Computed values

NaCuC2 (space group #123), -1% uniaxial strain along [100]
functional: rev-vdW-DF2
strain energy: 0.288 meV/atom
uniaxial stress (tension positive): -0.417 GPa

CsSrBiBr6 (space group #149), +1.6% biaxial strain in the (11-20) plane, other dimensions held
functional: HISS
theoretical minimum direct band gap: 4.846 eV

Ti3N (space group R-3c)
functional: optB88-vdW
electronic density of states near the Fermi level (within about 0.2 eV): 0.850 states/eV per atom

RhNi7 (space group #225)
functional: GGA-PBEsol
electronic density of states near the Fermi level (within about 0.2 eV): 1.679 states/eV per atom
near-E_F spin polarization: -63.12 %
G_H: 109.6 GPa
VRH Young's modulus: 284.2 GPa
stiffness matrix element C11: 323.4 GPa
stiffness matrix element C12: 186.7 GPa